Computed values

Calculations on monoclinic Br6K2Sn with r2SCAN yield a ρ_calc of 3.70 g/cm3, a decomposition energy ΔE_d (compound minus competing phases) of -53 meV/atom and a cohesive energy per atom of 2.80 eV per atom. In the lab, Br6K2Sn (phase not stated) shows a density of 3.78 g/cm³.
With r2SCAN, we obtain for BeCu2GeS4 in I-4, #82 a ρ_calc of 4.08 g/cm3, a decomposition energy ΔE_d (compound minus competing phases) of -1 meV/atom and a cohesive energy per atom of 4.02 eV per atom.
With r2SCAN, we obtain for Hf15O56TiY16 in R-3m, #166 a ρ_calc of 7.37 g/cm3, a decomposition energy ΔE_d (compound minus competing phases) of 34 meV/atom and a cohesive energy per atom of 7.52 eV per atom.
Calculations on Bi2CsTl4 in Pnnm, #58 with r²SCAN+rVV10 yield a ρ_calc of 9.08 g/cm3, a decomposition energy ΔE_d (compound minus competing phases) of 35 meV/atom, a cohesive energy per atom of 2.34 eV per atom and a N(E_F) of 0.41 per eV per atom.
With r2SCAN, we obtain for Co2HfTa3 in Fmm2, #42 a ρ_calc of 14.73 g/cm3, a decomposition energy ΔE_d (compound minus competing phases) of 69 meV/atom, a cohesive energy per atom of 6.77 eV per atom and a N(E_F) of 0.83 per eV per atom.
With r²SCAN+rVV10, we obtain for Ho6RhSb2 in P-62m, #189 a ρ_calc of 9.44 g/cm3, a decomposition energy ΔE_d (compound minus competing phases) of 10 meV/atom and a N(E_F) of 0.46 per eV per atom.
With r2SCAN, we obtain for NVZr in P4/nmm, #129 a ρ_calc of 6.78 g/cm3, a decomposition energy ΔE_d (compound minus competing phases) of -55 meV/atom, a cohesive energy per atom of 6.39 eV per atom and a N(E_F) of 0.35 per eV per atom.
With r²SCAN+rVV10, we obtain for Ge3PdSr in I4mm, #107 a ρ_calc of 6.71 g/cm3, a decomposition energy ΔE_d (compound minus competing phases) of -23 meV/atom, a cohesive energy per atom of 4.30 eV per atom and a N(E_F) of 0.33 per eV per atom.